orthorhombic PbGe2Si5 (#25), +2.4% uniaxial strain along [001] / r2SCAN meta-GGA (remark: doubtful: the k-mesh, or the interpolation on it, may be too coarse) / minimum distance from Pb to its nearest neighbors 2.621 Å
monoclinic Pb3Te2Br2 (#12) / r2SCAN meta-GGA / minimum distance from Pb to its nearest neighbors 3.047 Å / maximum distance from Pb to its first-shell neighbors 3.341 Å